{"formula": "TiRu", "sg": "Pm-3m", "case": "vacancy-mediated migration of Sb, at a Ti lattice site with a paired Ti vacancy, rich limits bounded by the pure elements or by spontaneously forming vacancies, no competing compounds included", "xc": "r²SCAN", "remark": "this method missed its lab check; diffusion in real samples may be far faster", "activation energy of diffusion with equilibrium vacancies (Ru-rich) [eV]": 4.63, "activation energy of diffusion with equilibrium vacancies (Ti-rich) [eV]": 6.32}
{"formula": "RuSi", "sg": "Pm-3m", "case": "Ag migration by the vacancy mechanism, on Ru's site, paired with a vacancy of Ru, rich limits set by the pure elements or spontaneous vacancies, ignoring other compounds", "xc": "r²SCAN", "remark": "this method missed its lab check; may not be converged with the cell's size; an upper bound; diffusion in real samples may be far faster", "activation energy of diffusion with equilibrium vacancies (Ru-rich) [eV]": 4.47, "activation energy of diffusion with equilibrium vacancies (Si-rich) [eV]": 4.20}
{"formula": "NbN", "sg": "P-6m2", "case": "vacancy-mediated migration of Sn, at a Nb lattice site with a paired Nb vacancy, rich limits bounded by the pure elements or by spontaneously forming vacancies, no competing compounds included", "xc": "optB86b-vdW on r2SCAN geometries", "remark": "the same calculation in r2SCAN missed its lab check; diffusion in real samples may be far faster", "activation energy of diffusion with equilibrium vacancies (Nb-rich) [eV]": 6.55, "activation energy of diffusion with equilibrium vacancies (N-rich) [eV]": 3.88}
{"formula": "ZrB2", "sg": "P6/mmm", "case": "Bi migration by the vacancy mechanism, on Zr's site, paired with a vacancy of Zr, rich limits set by the pure elements or spontaneous vacancies, ignoring other compounds", "xc": "RPBE on r2SCAN geometries", "remark": "the same calculation in r2SCAN missed its lab check; may not be converged with the cell's size; an upper bound; diffusion in real samples may be far faster", "activation energy of diffusion with equilibrium vacancies (Zr-rich) [eV]": 9.77, "activation energy of diffusion with equilibrium vacancies (B-rich) [eV]": 6.78}
{"formula": "Al3Ru2", "sg": "I4/mmm", "case": "vacancy-mediated migration of Ge, solute Ge substituted for Ru plus an Ru vacancy as the starting pair, whose minimum-energy configuration has Ge on the Al site, rich conditions bounded by the pure elements or by vacancies forming spontaneously, ignoring competing phases", "xc": "r²SCAN", "remark": "this method missed its lab check; an upper bound; diffusion in real samples may be far faster", "activation energy of diffusion with equilibrium vacancies (Ru-rich) [eV]": 5.29, "activation energy of diffusion with equilibrium vacancies (Al-rich) [eV]": 3.38}
{"formula": "Mo3Si", "sg": "Pm-3n", "case": "vacancy-mediated migration of Os, at a Mo lattice site with a paired Mo vacancy, rich limits bounded by the pure elements or by spontaneously forming vacancies, no competing compounds included", "xc": "PBEsol on r2SCAN geometries", "remark": "the same calculation in r2SCAN missed its lab check; an upper bound; diffusion in real samples may be far faster", "activation energy of diffusion with equilibrium vacancies (Mo-rich) [eV]": 4.88, "activation energy of diffusion with equilibrium vacancies (Si-rich) [eV]": 4.38}
{"formula": "AlTiN2", "sg": "I41/amd", "case": "vacancy-mediated migration of Sb, ordered compound, not a random alloy, X_N–V_N pair (X = migrating atom)", "xc": "RPBE on r2SCAN geometries", "remark": "the same calculation in r2SCAN missed its lab check; diffusion in real samples may be far faster", "activation energy of diffusion with equilibrium vacancies (against N2) [eV]": 5.35}
{"formula": "MoP", "sg": "P-6m2", "case": "vacancy-mediated migration of vanadium, at a Mo lattice site with a paired Mo vacancy, rich limits bounded by the pure elements or by spontaneously forming vacancies, no competing compounds included", "xc": "r²SCAN", "remark": "this method missed its lab check; diffusion in real samples may be far faster", "activation energy of diffusion with equilibrium vacancies (Mo-rich) [eV]": 6.29, "activation energy of diffusion with equilibrium vacancies (P-rich) [eV]": 4.88}
{"formula": "W", "sg": "Pm-3n", "case": "Ti migration by the vacancy mechanism, on W's site, paired with a vacancy of W", "xc": "RPBE on r2SCAN geometries", "remark": "the same calculation in r2SCAN missed its lab check on differences between solutes", "activation energy of diffusion with equilibrium vacancies [eV]": 6.35, "activation energy of diffusion at a fixed vacancy concentration [eV]": 2.88}
{"formula": "WC", "sg": "P-6m2", "case": "vacancy-mediated migration of Os, at a C lattice site with a paired C vacancy, rich limits bounded by the pure elements or by spontaneously forming vacancies, no competing compounds included", "xc": "r²SCAN", "remark": "this method missed its lab check; an upper bound; diffusion in real samples may be far faster", "activation energy of diffusion with equilibrium vacancies (W-rich) [eV]": 4.77, "activation energy of diffusion with equilibrium vacancies (C-rich) [eV]": 5.23}